LaIrCuGa2 (#129) was studied in r2SCAN, where its plasma frequency ω_p equals 4.36 eV, its Fermi velocity v_F (rms) equals 5.28 ×10⁵ m/s, its λ × ρ_0 equals 14.9 ×10⁻¹⁶ Ω m², its lowest free-carrier plasma energy equals 4.00 eV, its maximum Drude plasma frequency equals 4.53 eV and its ρλ product along the best axis equals 13.9 ×10⁻¹⁶ Ω m². Within r2SCAN, Y3Pd7As4 (C2/m) is found to have a plasma frequency ω_p of 2.57 eV, a Fermi velocity v_F (rms) of 2.96 ×10⁵ m/s, a λ × ρ_0 of 24.7 ×10⁻¹⁶ Ω m², a lowest free-carrier plasma energy of 2.11 eV, a maximum Drude plasma frequency of 2.96 eV and a ρλ product along the best axis of 20.0 ×10⁻¹⁶ Ω m². Within r2SCAN, Sc2Au (#62) is found to have a plasma frequency ω_p of 1.94 eV, a Fermi velocity v_F (rms) of 2.48 ×10⁵ m/s, a λ × ρ_0 of 36.3 ×10⁻¹⁶ Ω m², a lowest free-carrier plasma energy of 1.49 eV, a maximum Drude plasma frequency of 2.47 eV and a ρλ product along the best axis of 26.7 ×10⁻¹⁶ Ω m². Within r2SCAN, CuNi3Se4 (P-4m2) is found to have a plasma frequency ω_p of 3.22 eV, a Fermi velocity v_F (rms) of 2.99 ×10⁵ m/s, a λ × ρ_0 of 15.2 ×10⁻¹⁶ Ω m², a lowest free-carrier plasma energy of 2.22 eV, a maximum Drude plasma frequency of 3.61 eV and a ρλ product along the best axis of 12.3 ×10⁻¹⁶ Ω m². Within r2SCAN, La3AuZn3 (#44) is found to have a plasma frequency ω_p of 2.98 eV, a Fermi velocity v_F (rms) of 3.02 ×10⁵ m/s, a λ × ρ_0 of 18.6 ×10⁻¹⁶ Ω m², a lowest free-carrier plasma energy of 2.41 eV, a maximum Drude plasma frequency of 3.35 eV and a ρλ product along the best axis of 14.5 ×10⁻¹⁶ Ω m². Within r2SCAN, NbW2Mo (#71) is found to have a plasma frequency ω_p of 6.87 eV, a Fermi velocity v_F (rms) of 8.58 ×10⁵ m/s, a λ × ρ_0 of 9.59 ×10⁻¹⁶ Ω m², a lowest free-carrier plasma energy of 6.51 eV, a maximum Drude plasma frequency of 7.05 eV and a ρλ product along the best axis of 9.12 ×10⁻¹⁶ Ω m². MgMn2Pd3 (P2/m) was studied in r2SCAN, where its plasma frequency ω_p equals 2.88 eV, its Fermi velocity v_F (rms) equals 5.15 ×10⁵ m/s, its λ × ρ_0 equals 33.3 ×10⁻¹⁶ Ω m², its lowest free-carrier plasma energy equals 2.68 eV, its maximum Drude plasma frequency equals 3.18 eV and its ρλ product along the best axis equals 26.5 ×10⁻¹⁶ Ω m². Sr2Mg12Ag7 (#174) was studied in r2SCAN, where its plasma frequency ω_p equals 4.74 eV, its Fermi velocity v_F (rms) equals 6.75 ×10⁵ m/s, its λ × ρ_0 equals 16.1 ×10⁻¹⁶ Ω m², its lowest free-carrier plasma energy equals 4.28 eV, its maximum Drude plasma frequency equals 5.56 eV and its ρλ product along the best axis equals 12.0 ×10⁻¹⁶ Ω m².